At the WC level, TiMoRu₂N₂ (space group No. 99) shows a calculated E_gap of 0.00 eV.